HSE06 hybrid DFT predicts that a regular C-C bond near the interface of SiO2 on the polar faces of 4H-SiC (model 4) (1.1 Å into the 4H-SiC from interface 1, the Si face, (0001), of 4H-SiC against SiO2, at a site bonded to 1 C + 3 Si) (remark: one site in one model; one charge is only metastable; this method missed its lab check) has an ε(0/-2) − E$_{VBM}$, a-SiO$_2$ of 6.55 eV, a (0/-2) charge transition level below the CBM of amorphous SiO$_2$ of 0.92 eV, an E(-1/-2) − E$_V$ in terms of the 4H-SiC valence band edge of 3.71 eV, a thermodynamic charge-transition level ε(-1/-2) below the conduction-band minimum of 4H-SiC of -0.58 eV, an ε(-1/-2) − E$_{VBM}$, a-SiO$_2$ of 6.23 eV and a (-1/-2) charge transition level below the CBM of amorphous SiO$_2$ of 1.24 eV.